| crystal | symmetry | system | method | remark | work function Φ [eV] |
|---|---|---|---|---|---|
| Zr3In | P63/mmc | (10-10) surface, 10.8 Å film | vdW-DF3-opt2 | - | 3.6 |
| Nb4Mo3Cr | P4/mmm | (110) surface, 4.5 Å film | DFT (r2SCAN) | doubtful | 4.4 |